clean Ta(110) surface, surface Ta atom (bonded to 10 Ta, and to 2 Cl of the adsorbate; 0.1 Å above the adsorbate-free surface's top heavy atom) beside the adsorbed product of the step HfCl4 → HfCl3* + Cl*, surface concentration Γ = 0.81 nm⁻² / PBEsol ΔSCF on r2SCAN+rVV10 geometries (remark: its lab check passed, but had no case like this; the product may have lower forms) / EB(Ta 4f7/2) (EF = 0, calibrated to one experimental line) 22.26 eV / binding energy offset of the tantalum 4f7/2 photoemission peak from the substrate's own peak 0.70 eV
hydroxylated anatase TiO2(001) at a terminal OH coverage of 4.7 nm⁻², Ta atom (in C8H24N4Ta; bonded to 4 N, and to O of the surface) of the adsorbed product of the step O-H* + Ta(NMe2)5 → O-Ta(NMe2)4* + HNMe2, surface concentration Γ = 0.78 nm⁻² / r2SCAN ΔSCF on r2SCAN+rVV10 geometries (remark: its lab check passed, but had no case like this; the real surface's full reconstruction is left out; its calibration, in a metal, may not carry over; the product may have lower forms; less sure for a transition metal in a compound) / Ta 4f7/2 BE (vs. E_vac of the adsorbate-free surface, one-point calibration to experiment) 30.45 eV
(-111)-oriented monoclinic HfO2 after surface hydroxylation (2.3 × 10¹⁴ terminal and 2.3 × 10¹⁴ bridging OH groups/cm²), Ta atom (bonded to 5 F, and to 2 O of the surface) of intact adsorbed TaF5, surface concentration Γ = 0.76 nm⁻² / HSE06 ΔSCF on r2SCAN+rVV10 geometries (remark: its lab check passed, but had no case like this; partly dissociated, with a bond stretched by over 18%; its calibration, in a metal, may not carry over; a bond of the surface opens; less sure for a transition metal in a compound) / Ta 4f7/2 BE (vs. E_vac of the adsorbate-free surface, one-point calibration to experiment) 32.95 eV
amorphous Ta2O5 with 4.7 OH groups/nm², surface Ta atom (bonded to 5 O, and to Cl of the adsorbate; 1.9 Å below the adsorbate-free surface's top heavy atom) beside intact adsorbed HfCl4, surface concentration Γ = 0.79 nm⁻² / PBEsol ΔSCF on r2SCAN+rVV10 geometries (remark: its lab check passed, but had no case like this; one small patch, and a learned potential made the glass; the surface is metastable, as it has a lower form; its calibration, in a metal, may not carry over; less sure for a transition metal in a compound) / Ta 4f7/2 BE (vs. E_vac of the adsorbate-free surface, one-point calibration to experiment) 30.43 eV